First-principles data

Within DFT-LDA, ordered CsI₀.₅Cl₀.₅ [P4/mmm] (remark: doubtful: the cell and its end members may not have kept one structure) is found to have an energy of mixing from CsCl and CsI in the Pm-3m structure of 53.81 meV/atom.
Within LAK, ordered CsI₀.₂₅Cl₀.₇₅ [Im3̄m] (remark: doubtful: it includes the strain energy of another functional's geometry) is found to have an energy of mixing from CsCl and CsI in the Pm-3m structure of 49.91 meV/atom.